First-principles data

Sr4Ni3PdIn4 [Pm, #6] (-2% biaxial strain in the (010) plane) was studied in SevenNet-l3i5 (machine-learned potential), where its energy relative to the unstrained cell equals 2.788 meV/atom and its mean in-plane stress, positive in tension equals -0.938 GPa. Ta5Rh [Cmmm] (+3% uniaxial strain along [100], other dimensions held) was studied in PBEsol, where its energy relative to the unstrained cell equals 13.40 meV/atom and its uniaxial stress, positive in tension equals 8.459 GPa.